Calculated properties

[DFT-HSE06] Ba₄PBiO(100) slab [I4mm], thickness t = 12.8 Å: theoretical band-gap energy = 0.0 eV
[DFT-r2SCAN] SrPdTe [P-6m2]: theoretical band-gap energy = 0.0 eV
[DFT-HSE06] Ba2SeTe [Pmmn]: theoretical band-gap energy = 2.4 eV
[DFT-PBEsol] Nb₄BSi(101) slab [P4/mcc], thickness t = 7.6 Å: theoretical band-gap energy = 0.0 eV
[PBEsol+DMFT] Sc2NiAs [Amm2], (010) surface, 5.5 Å film: theoretical band-gap energy = 0.0 eV
[DD-r2SCANH+SOC] Fr₆H₂Br₃F [Cm]: theoretical band-gap energy = 5.0 eV
[DFT-HSE06] FrInO2 [I-42d], (110) surface, 11.2 Å film: theoretical band-gap energy = 2.8 eV
[MVS] 1T-NbTe₂ [P3̄m1]: theoretical band-gap energy = 0.0 eV [experimental value: NbTe2 (phase not stated): band gap 0 eV (metallic, no gap)]